When Ga4N2AsSb [No. 115] is calculated with r2SCAN meta-GGA, the electronic density of states near the Fermi level (within about 0.2 eV) is 0.222 states/eV per atom. When GaZn3Y3La [No. 166] (R-3m site ordering, fraction of unlike pairs = 50%) is calculated with HSE06 hybrid DFT (remark: doubtful: it includes the strain energy of another functional's geometry), the energy per atom referenced to the R3m-ordered phase with 50% unlike pairs is -8.527 meV per atom. When ordered Mg0.25Cd0.75O [No. 65] (Immm ordering) is calculated with HSE06 hybrid DFT, the E_f is -1.42 eV/atom. When L12 Pt3Ti [No. 221] (-2% uniaxial deformation along [110]) is calculated with GGA-PBEsol (remark: doubtful), the electronic density of states near the Fermi level (within about 0.2 eV) is 0.451 states/eV per atom and the average vF is 2.491 10⁵ m/s. When ZnCu2O4 [No. 88] ((001) in-plane biaxial strain of +2.4%, no out-of-plane cell relaxation) is calculated with GGA-PBEsol, the calculated minimum vertical band gap is 0.594 eV. We ran HSE06 hybrid DFT on B2 AlPd (biaxially strained by +1.6% in the (001) plane) and found that its electronic density of states near the Fermi level (within about 0.2 eV) is 0.261 states/eV per atom and its average vF is 12.69 10⁵ m/s. We ran SevenNet-l3i5 (machine-learned potential) on Al3PtIr2 [No. 123] and found that its incompressibility is 221 GPa. When Cu3TaS3Te [R3m] is calculated with GGA-PBEsol, the E_f is -0.54 eV/atom. We ran DFT-LDA on BiMnLi [No. 129] (remark: not the ground state; doubtful: it includes the strain energy of another functional's geometry) and found that its E_f is 0.28 eV/atom. When PdTa3Si3 [No. 12] is calculated with r2SCAN meta-GGA, the E_f is -0.47 eV/atom. When Ga3CoTi4 [No. 123] is calculated with GGA-PBEsol, the atomic volume is 14.5 A^3/atom. When MoAl2C2 [No. 187] is calculated with rSCAN, the calculated band gap is 0.00 eV. We ran MACE-MPA-0 (machine-learned potential) on YTaN2O [Pmc21] (at 20 GPa) and found that its atomic volume is 11.7 A^3/atom. We ran rVV10 on Mg2CdZnS4 [Cm] and found that its calculated band gap is 1.93 eV. We ran HSE06 hybrid DFT on CrCs2Br6 [No. 225] (+3% [110] uniaxial strain, lateral dimensions fixed) and found that its calculated band gap is 0.00 eV. When AlFeU [No. 189] is calculated with TM (remark: doubtful), the electronic density of states near the Fermi level (within about 0.2 eV) is 1.655 states/eV per atom, the spin polarisation near the Fermi level is 42.07 % and the maximum atom-resolved spin moment is 1.446 μ_B. We ran BEEF-vdW on YbLiSe2 [No. 166] and found that its elastic stiffness c13 is 20.89 GPa, its elastic stiffness c33 is 73.50 GPa, its elastic stiffness c44 is 19.93 GPa, its Poisson's ratio νH in the Hill approximation is 0.244, its aggregate compressional wave velocity VP is 3.627 km/s and its transverse sound velocity vt of the polycrystalline aggregate is 2.109 km/s. We ran GGA-PBEsol on ZnCuSn2O6 [R3] and found that its atomic volume is 11.2 A^3/atom. We ran HSE06 hybrid DFT on Pb3CdTe4 [R-3m] (-1.2% biaxial strain in the (0001) plane) and found that its calculated minimum vertical band gap is 1.224 eV, its harmonic average of the effective mass of holes over crystal directions is 0.240 mₑ, its strain energy is 2.015 meV per atom and its mean biaxial stress (tension positive) is -0.814 GPa. We ran DFT-LDA on Re3Se2Te4 [No. 187] and found that its magnetic moment is 0.00 μB/atom. We ran GGA-PBEsol on NaRhF6 [R-3] (+1% biaxial strain in the (0001) plane, other dimensions held) and found that its electronic density of states near the Fermi level (within about 0.2 eV) is 0.908 states/eV per atom, its spin polarisation near the Fermi level is -100 %, its maximum atom-resolved spin moment is 1.191 μ_B and its mean biaxial stress (tension positive) is 0.141 GPa. We ran DFT-LDA on CaPb2Hf3O9 [Cmmm] (remark: doubtful: it includes the strain energy of another functional's geometry) and found that its E_f is -3.16 eV/atom. We ran GGA-PBEsol on Pt9MnZr2 [No. 123] and found that its lowest zone-center optical phonon frequency (negative if imaginary) is 66.53 cm^-1. When AlNa2H5 [No. 123] (biaxially strained by +2.4% in the (110) plane) is calculated with r2SCAN meta-GGA, the CBM effective mass is 0.45 mₑ.